Simulation summary

r2SCAN+D4 predicts that Se substituting for As in TeAsI (C2/m) (1 in 12) (remark: doubtful: it includes the strain energy of another functional's geometry) has a substitution energy of 0.9 eV.

SevenNet-l3i5 (machine-learned potential) predicts that lead incorporated on the gallium sublattice in Ga1 Mo3 Se3 (P63/m) (1 out of 4) has a substitution energy of 0.2 eV.

r2SCAN+rVV10 gives gallium incorporated on the aluminum sublattice (next to 12 Al) in Al5 Cu2 (R-3m) (1 out of 35) a substitution energy of 0.2 eV.

GGA-PBEsol gives tin incorporated on the indium sublattice in Al1 In1 N6 Sc4 (Pmm2) (1 out of 4) a substitution energy of 0.0 eV.

r2SCAN+rVV10 predicts that lead incorporated on the bismuth sublattice in Bi1 I1 O3 Te1 (P21/c) (1 out of 4) (remark: doubtful: it includes the strain energy of another functional's geometry) has a substitution energy of 1.0 eV.

LDA gives carbon incorporated on the boron sublattice in B1 Mn2 (I4/mcm) (1 out of 8) (remark: doubtful: it includes the strain energy of another functional's geometry) a substitution energy of 1.5 eV.

rev-vdW-DF2 gives Nb substituting for Ta in TaTi3Si2Ge2 (Pmm2) (1 in 4) (remark: doubtful: it includes the strain energy of another functional's geometry) a substitution energy of -0.3 eV.

GGA-PBEsol predicts that Sb substituting for Si in Fe2Si (P-3m1) (1 in 12) has a substitution energy of 2.7 eV.

r²SCAN gives copper incorporated on the silver sublattice in Ag1 Mg4 Rh1 (P4/mmm) (1 out of 4) (remark: doubtful) a substitution energy of 0.3 eV.

MS1 gives magnesium incorporated on the lithium sublattice (site 1 of 2) in F6 Li2 Pb1 (R3) (1 out of 8) (remark: doubtful: it includes the strain energy of another functional's geometry) a substitution energy of -2.2 eV.

r2SCAN+rVV10 gives W substituting for Mo (4-fold site) in MoRuCoSi3 (R3m) (1 in 6) a substitution energy of 0.3 eV.

HSE06 predicts that calcium incorporated on the barium sublattice in Ba3 Ge1 O5 (P-43m) (1 out of 12) (remark: doubtful: it includes the strain energy of another functional's geometry) has a substitution energy of 0.0 eV.

r2SCAN+SOC gives arsenic incorporated on the tellurium sublattice in Te3 Ti2 (R-3) (1 out of 18) (remark: doubtful: it includes the strain energy of another functional's geometry) a substitution energy of 0.1 eV.

r²SCAN gives rhodium incorporated on the nickel sublattice in Al10 Mo1 Ni1 (R-3) (1 out of 4) a substitution energy of -1.6 eV.

AM05 predicts that Pb substituting for Sb in ZrRuSb (F-43m) (1 in 8) (remark: doubtful: it includes the strain energy of another functional's geometry) has a substitution energy of 1.6 eV.

LDA predicts that antimony incorporated on the selenium sublattice (site 1 of 6) in a sheet of Mo4 S4 Se6 W1 (1 out of 12) (remark: doubtful: it includes the strain energy of another functional's geometry) has a substitution energy of 2.1 eV.

r2SCAN+D3(BJ) gives chromium incorporated on the molybdenum sublattice in Mo1 S4 Se2 W2 (P-6m2) (1 out of 4) a substitution energy of 1.0 eV.

rSCAN predicts that molybdenum incorporated on the chromium sublattice (9-fold site) in B2 Cr5 P1 (Fmmm) (1 out of 20) (remark: doubtful: it includes the strain energy of another functional's geometry) has a substitution energy of 0.0 eV.

OFR2 predicts that bismuth incorporated on the germanium sublattice (site 2 of 3) in CaGeO3 wollastonite (1 out of 6) (remark: doubtful: it includes the strain energy of another functional's geometry) has a substitution energy of 3.5 eV.

GGA-PBEsol predicts that gold incorporated on the nickel sublattice in Ge1 Ni2 Pd2 Si1 (P4mm) (1 out of 8) has a substitution energy of 1.8 eV.

PET-OMat-S (machine-learned potential) predicts that Fe substituting for Rh in RhInBi (F-43m) (1 in 8) has a substitution energy of 1.5 eV.

GGA-PBEsol gives carbon incorporated on the phosphorus sublattice (3-fold site) in Ni1 P1 W1 (P31m) (1 out of 9) a substitution energy of 2.6 eV.

SCAN+rVV10 gives niobium incorporated on the gallium sublattice in α-Ga2O3 (R-3c) (1 out of 16) (remark: doubtful: it includes the strain energy of another functional's geometry) a substitution energy of 0.7 eV.

MS-PBEl gives titanium incorporated on the zirconium sublattice (12-fold site) in Ni4 Si4 Zr3 (Immm) (1 out of 9) (remark: doubtful: it includes the strain energy of another functional's geometry) a substitution energy of 0.4 eV.